Computed values

Within DFT (r2SCAN), the Mössbauer signal from 193Ir nuclei in MgIrSn3 (C2/m) is found to have a QS(Ir) of 1.15 mm/s, an electric field gradient Vzz at Ir of 7.09 ×10²¹ V/m² and a quadrupole asymmetry parameter for iridium of 0.54.
The Mössbauer signal from 193Ir nuclei in Ce2IrIn8 (P4/mmm) was studied in DFT (r2SCAN), where its QS(Ir) equals -0.21 mm/s, its electric field gradient Vzz at Ir equals -1.39 ×10²¹ V/m² and its quadrupole asymmetry parameter for iridium equals 0.00.
Within DFT (r2SCAN), the Mössbauer signal from 193Ir nuclei in La3IrGe3 (C2/m) is found to have a QS(Ir) of 2.32 mm/s, an electric field gradient Vzz at Ir of 15.0 ×10²¹ V/m² and a quadrupole asymmetry parameter for iridium of 0.13.
The 197Au Mössbauer spectrum of ScTiAu4Ga2 (P4/mmm) was studied in DFT (r2SCAN), where its QS(Au) equals 0.13 mm/s, its electric field gradient Vzz at Au equals 1.06 ×10²¹ V/m² and its quadrupole asymmetry parameter for gold equals 0.99.
The Mössbauer signal from 193Ir nuclei in La2IrPdAg (P4/nmm) was studied in DFT (r2SCAN), where its QS(Ir) equals 1.46 mm/s, its electric field gradient Vzz at Ir equals 9.49 ×10²¹ V/m² and its quadrupole asymmetry parameter for iridium equals 0.00.
The Mössbauer signal from 197Au nuclei in Pd2AuIn2 (P4/mbm) was studied in DFT (r2SCAN), where its QS(Au) equals 1.80 mm/s, its electric field gradient Vzz at Au equals 16.9 ×10²¹ V/m² and its quadrupole asymmetry parameter for gold equals 0.00.
The Mössbauer signal from 193Ir nuclei in Ca2TiIrO6 (P21/c) was studied in DFT (r2SCAN), where its QS(Ir) equals -0.64 mm/s, its electric field gradient Vzz at Ir equals -3.87 ×10²¹ V/m² and its quadrupole asymmetry parameter for iridium equals 0.68.
The Mössbauer signal from 197Au nuclei in BaYAuTe3 (Pnma) was studied in r2SCAN+rVV10, where its QS(Au) equals -0.55 mm/s, its electric field gradient Vzz at Au equals -5.20 ×10²¹ V/m² and its quadrupole asymmetry parameter for gold equals 0.17.
Within DFT (r2SCAN), the 197Au Mössbauer spectrum of AuTiS2 (R-3m) is found to have a QS(Au) of -3.92 mm/s, an electric field gradient Vzz at Au of -37.0 ×10²¹ V/m² and a quadrupole asymmetry parameter for gold of 0.00.
The Mössbauer signal from 193Ir nuclei in NbWRhIr (I-4m2) was studied in DFT (r2SCAN), where its QS(Ir) equals -0.12 mm/s, its electric field gradient Vzz at Ir equals -0.76 ×10²¹ V/m² and its quadrupole asymmetry parameter for iridium equals 0.00.
Within r2SCAN+rVV10, the Mössbauer signal from 197Au nuclei in La4AuSe2S (P2/m) is found to have a QS(Au) of -2.69 mm/s, an electric field gradient Vzz at Au of -23.4 ×10²¹ V/m² and a quadrupole asymmetry parameter for gold of 0.72.
The Mössbauer signal from 197Au nuclei in LaIrAuGe2 (P4/nmm) was studied in DFT (r2SCAN), where its QS(Au) equals -0.59 mm/s, its electric field gradient Vzz at Au equals -5.54 ×10²¹ V/m² and its quadrupole asymmetry parameter for gold equals 0.00.
Within DFT (r2SCAN), the 197Au Mössbauer spectrum of Ca8Au2Zn (Cm) is found to have a QS(Au) of -0.86 mm/s, an electric field gradient Vzz at Au of -7.48 ×10²¹ V/m² and a quadrupole asymmetry parameter for gold of 0.73.
Within DFT (r2SCAN), the Mössbauer signal from 193Ir nuclei in MoIrSi (Pnma) is found to have a QS(Ir) of -0.21 mm/s, an electric field gradient Vzz at Ir of -1.29 ×10²¹ V/m² and a quadrupole asymmetry parameter for iridium of 0.58.
The Mössbauer signal from 193Ir nuclei in ZrIrB4 (Pbam) was studied in DFT (r2SCAN), where its QS(Ir) equals 0.33 mm/s, its electric field gradient Vzz at Ir equals 2.08 ×10²¹ V/m² and its quadrupole asymmetry parameter for iridium equals 0.45.
Within DFT (r2SCAN), the Mössbauer signal from 197Au nuclei in Ba3Au2Zn (P4/mmm) is found to have a QS(Au) of -0.43 mm/s, an electric field gradient Vzz at Au of -4.05 ×10²¹ V/m² and a quadrupole asymmetry parameter for gold of 0.00.
Within DFT (r2SCAN), the Mössbauer signal from 193Ir nuclei in CaIrVO6 (C2/c) is found to have a QS(Ir) of -2.03 mm/s, an electric field gradient Vzz at Ir of -12.5 ×10²¹ V/m² and a quadrupole asymmetry parameter for iridium of 0.58.
The 193Ir Mössbauer spectrum of Sc4Ir2Au (R-3m) was studied in DFT (r2SCAN), where its QS(Ir) equals 0.22 mm/s, its electric field gradient Vzz at Ir equals 1.40 ×10²¹ V/m² and its quadrupole asymmetry parameter for iridium equals 0.00.
Within r2SCAN+rVV10, the Mössbauer signal from 197Au nuclei in Rb6AuBr2Cl3 (C2/m) is found to have a QS(Au) of 0.17 mm/s, an electric field gradient Vzz at Au of 1.60 ×10²¹ V/m² and a quadrupole asymmetry parameter for gold of 0.23.
Within DFT (r2SCAN), the Mössbauer signal from 193Ir nuclei in Fe3Ni3Ir2 (Immm) is found to have a QS(Ir) of 1.28 mm/s, an electric field gradient Vzz at Ir of 8.33 ×10²¹ V/m² and a quadrupole asymmetry parameter for iridium of 0.02.
The Mössbauer signal from 193Ir nuclei in Y3Mg3IrPt2 (P-62m) was studied in DFT (r2SCAN), where its QS(Ir) equals 0.89 mm/s, its electric field gradient Vzz at Ir equals 5.77 ×10²¹ V/m² and its quadrupole asymmetry parameter for iridium equals 0.00.
The Mössbauer signal from 197Au nuclei in Sc3AuC2 (P63/mmc) was studied in DFT (r2SCAN), where its QS(Au) equals 1.85 mm/s, its electric field gradient Vzz at Au equals 17.5 ×10²¹ V/m² and its quadrupole asymmetry parameter for gold equals 0.00.
Within DFT (r2SCAN), the Mössbauer signal from 197Au nuclei in Ag4AuZn3 (Pmm2) is found to have a QS(Au) of 0.36 mm/s, an electric field gradient Vzz at Au of 3.34 ×10²¹ V/m² and a quadrupole asymmetry parameter for gold of 0.39.
Within DFT (r2SCAN), the 193Ir Mössbauer spectrum of Ca2RhIrN2 (Pmmm) is found to have a QS(Ir) of -9.08 mm/s, an electric field gradient Vzz at Ir of -58.8 ×10²¹ V/m² and a quadrupole asymmetry parameter for iridium of 0.06.
The Mössbauer signal from 197Au nuclei in Ba8Au3Zn (R-3m) was studied in r2SCAN+rVV10, where its QS(Au) equals -0.46 mm/s, its electric field gradient Vzz at Au equals -4.22 ×10²¹ V/m² and its quadrupole asymmetry parameter for gold equals 0.39.
Within DFT (r2SCAN), the Mössbauer signal from 197Au nuclei in Nb2RhAu (P4/mmm) is found to have a QS(Au) of -0.87 mm/s, an electric field gradient Vzz at Au of -8.17 ×10²¹ V/m² and a quadrupole asymmetry parameter for gold of 0.00.
Within DFT (r2SCAN), the Mössbauer signal from 197Au nuclei in PdAu2Zn8 (Imm2) is found to have a QS(Au) of 1.45 mm/s, an electric field gradient Vzz at Au of 11.9 ×10²¹ V/m² and a quadrupole asymmetry parameter for gold of 0.98.
The Mössbauer signal from 197Au nuclei in Au2Zn3Al (Cmcm) was studied in DFT (r2SCAN), where its QS(Au) equals 0.55 mm/s, its electric field gradient Vzz at Au equals 4.62 ×10²¹ V/m² and its quadrupole asymmetry parameter for gold equals 0.86.
Within r2SCAN+rVV10, the Mössbauer signal from 193Ir nuclei in Na2CaIrCl8 (P2/m) is found to have a QS(Ir) of -4.93 mm/s, an electric field gradient Vzz at Ir of -31.6 ×10²¹ V/m² and a quadrupole asymmetry parameter for iridium of 0.26.
Within DFT (r2SCAN), the 193Ir Mössbauer spectrum of EuIr2 (Fd-3m) is found to have a QS(Ir) of -3.51 mm/s, an electric field gradient Vzz at Ir of -22.8 ×10²¹ V/m² and a quadrupole asymmetry parameter for iridium of 0.00.
Within DFT (r2SCAN), the Mössbauer signal from 197Au nuclei in Ba3Au4In4 (I-43m) is found to have a QS(Au) of -0.95 mm/s, an electric field gradient Vzz at Au of -8.98 ×10²¹ V/m² and a quadrupole asymmetry parameter for gold of 0.00.
The Mössbauer signal from 197Au nuclei in MnPd5Au2 (I4/mmm) was studied in DFT (r2SCAN), where its QS(Au) equals 1.02 mm/s, its electric field gradient Vzz at Au equals 9.43 ×10²¹ V/m² and its quadrupole asymmetry parameter for gold equals 0.36.